First-principles data

SevenNet-0 (machine-learned potential) gives Nb2MnCoSb2 (R3m) (+3% uniaxial strain along [11-20]) a V/N of 18.0 Å³/atom.
PBEsol predicts that trigonal InBNAs (P3m1) has a V/N of 14.8 Å³/atom.
PBE gives monoclinic HfCd2SiN4 (Pc) a mean bond length between the Hf site and its 4 nearest neighbours of 2.044 Å.
PBE gives Zr6CB5 (C2/m) a density of states within about 0.4 eV of the Fermi energy of 0.488 states/eV per atom.
PBE gives tetragonal TaLi2AsO6 (P4/m) (remark: without LO-TO splitting) a highest Γ-point phonon frequency of 852 cm-1.
WC gives monoclinic Nb3TaP4 (Cc) (Cc configuration, 38% heteroatomic pairs) (remark: doubtful: it includes the strain energy of another functional's geometry) a formation enthalpy of -1.08 eV per atom.
SevenNet-0 (machine-learned potential) predicts that hexagonal Al3Ir2Mn3 (P-6m2) (+2% [0001] uniaxial strain, lateral dimensions fixed) has a strain energy of 4.323 meV atom⁻¹ and a uniaxial stress (tension positive) of 4.394 GPa.
PBEsol gives orthorhombic CdCsI2Br (Pmmm) a lattice parameter a of 4.333 Å, a cell length b of 5.453 Å, a cell length c of 7.952 Å, a D_calc of 5.117 g/cc and a mean nearest-neighbour distance of 3.080 Å.
PBEsol predicts that hexagonal AlNbTiC (P-6m2) (P-6m2 configuration, 0% heteroatomic pairs) has a V/N of 14.0 Å³/atom.
PBE predicts that orthorhombic Ti2CaSrO6 (Imm2) has a V/N of 11.9 Å³/atom.
optB88-vdW gives NbMo2WS8 (Imm2) a formation enthalpy of -1.10 eV per atom.
r²SCAN+rVV10 predicts that rhombohedral Bi3Se4 (R-3m) (+1.6% axial strain in the [1-100] direction) (remark: doubtful) has a strain energy of 0.020 meV atom⁻¹.
PET-OMat-S (machine-learned potential) gives hexagonal TiSiC2 (P63mc) a V/N of 11.9 Å³/atom.
PBEsol gives ErZnPb (F-43m) (remark: not the ground state) a lattice parameter a of 6.649 Å, a D_calc of 9.938 g/cc, a mean nearest-neighbour distance of 2.879 Å, a shortest bond length from Zn to its first coordination sphere of 2.879 Å and a distance from zinc to the furthest atom in its first coordination sphere of 2.879 Å.
PBEsol gives ferroelectric LiNbO3 (R3c) (+2.4% biaxial strain in the (10-10) plane, other dimensions held) a mean nearest-neighbour distance of 1.926 Å, a shortest bond length from O to its first coordination sphere of 1.875 Å and a distance from oxygen to the furthest atom in its first coordination sphere of 2.286 Å.
HSE06@PBE gives hexagonal trisodium antimonide (P63/mmc) (+1.2% biaxial strain parallel to (11-20)) a theoretical minimum vertical band gap of 0.962 eV. When Na3Sb (hexagonal, Na3As type, P63/mmc) is measured, the band gap is 1.1 eV (n-type).